First-principles data

Crystal	Case	Theory	Remark	²H C_Q [MHz]	Asymmetry parameter of the nuclear quadrupole interaction
a-InGaZnO (In:Ga:Zn = 1:1:2)	H atom (neighbours Zn at 1.69 Å (which has 4 O), Zn at 1.71 Å (3 O); nearest O at 2.67 and 2.69 Å) at an O vacancy holding two H (charge 0; as two H on metals; the missing O was bonded to 1 In and 3 Zn; nearest metals Zn at 1.8 Å, In at 2.1 Å, Zn at 2.1 Å, Zn at 2.6 Å and Zn at 3.5 Å)	HSE06 on r2SCAN geometries	such values missed their lab check, which had only other elements; a learned potential made the glass	0.073	0.09